DFT results

Formula & Symmetry & Case & Theory & Remark & top zone-centre optical mode [1/cm] \\
\hline
delta′-Ti2N & - & +2% biaxial strain in the (001) plane & PET-OMat-S (machine-learned potential) & without LO-TO splitting & 615 \\
CaPdGa2Ge & I4mm, No. 107 & - & optB88-vdW & without LO-TO splitting & 211 \\
IrPdGe4 & P4/mmm, No. 123 & on the lattice of IrNiGe4 & HSE06 hybrid DFT & without LO-TO splitting & 256 \\
K2TlInCl8 & I-4 & at 2 GPa & DFT (PBEsol) & without LO-TO splitting & 319 \\